near-interfacial C_i defect in the SiO2-on-4H-SiC(1-100) structure, 1.0 Å into the amorphous SiO2 from interface 2, bonded to 1 C + 1 O at charge +2, bonded to 1 C + 1 O + 1 Si at charge -2 | HSE06 (remark: one site in one model; a metastable level; includes a wider rearrangement of the stack; the defect moves or rebonds away from this site; not converged with the cell's size; this method missed its lab check) | position of the +1/0 charge transition level relative to the valence-band maximum of 4H-SiC 0.01 eV | E_CBM − ε(+1/0) in 4H-SiC 3.13 eV | +1/0 trap level above the valence band edge of amorphous SiO2 2.48 eV | conduction band minimum of amorphous SiO2 minus the (+1/0) charge transition level 4.99 eV